DFT results

Formula & Space group & Method & DOS near E_F (about ±0.4 eV) [states/eV per atom] & Spin polarization P close to the Fermi level [%] & Largest on-site spin moment [μB] \\
\hline
rhombohedral Tl2InTiCl6 & #148 & DFT-PBEsol & 0.409 & 96.00 & 0.824 \\